First-principles data

When H4MgCdO4 in C2/m is calculated with r²SCAN+D3(BJ) (remark: doubtful: it includes the strain energy of another functional's geometry), the mixing energy relative to H2CdO2 and H2MgO2 in the P-3m1 structure is 14.90 meV/atom.